DFT results

- (112̄0)-oriented rhombohedral GeSi₆C surface (R3m), d_slab = 9.2 Å: HSE06 hybrid DFT VBM depth below vacuum 5.2 eV
- monoclinic Ag₂GeS₃ (Cc): r2SCAN+D3(BJ)-ATM m_e* 0.16 m_e
- kappa-phase Zr₉Mo₄O₃, F at the O position (F_O), 1 of 6 replaced: HSE06 hybrid DFT electronic density of states near the Fermi level (within about 0.4 eV) 0.482 states/eV per atom
- monoclinic Ge₂SnF₈ (C2/m), 2D sheet, 1L nanosheet: r2SCAN+rVV10+SOC VBM depth below vacuum 7.4 eV
- RaCd2As2 (P-3m1): r2SCAN meta-GGA formation energy per atom -0.7 eV atom⁻¹
- CrPS₃Te, Co at the Cr position (Co_Cr) in a sheet, 1 of 6 replaced: r2SCAN meta-GGA VBM depth below vacuum 6.0 eV
- (112̄0)-oriented hexagonal CoNi surface (P6̄m2), d_slab = 4.9 Å: BEEF-vdW work function Φ 4.6 eV
- monoclinic La₂Pd₂Au₃ (C2/m): DFT (PBEsol) (remark: without LO-TO splitting) highest-frequency Γ mode without LO–TO splitting 162 1/cm
- CaF2-type PtAl₂, Mo at the Pt position (Mo_Pt), 1 of 16 replaced: r2SCAN+SOC electronic density of states near the Fermi level (within about 0.4 eV) 0.388 states/eV per atom
- monoclinic LaAlGeO₅ (C2/c), neutral O monovacancy (V_O) (next to 1 Ge), 48-atom supercell, referenced to the pure elements: MACE-MPA-0+D3(BJ) (machine-learned potential) energy of formation 4.1 eV
- orthorhombic Fe₂Pt₅Ge (Pbam), Bi at the Ge position (Bi_Ge), 1 of 4 replaced: BEEF-vdW electronic density of states near the Fermi level (within about 0.4 eV) 1.016 states/eV per atom, net spin magnetic moment per cell 0.003 Bohr magnetons, maximum spin magnetic moment on a single atom 3.082 Bohr magnetons
- chalcopyrite ZnSiSb₂: HSE06 hybrid DFT m_e* 0.16 m_e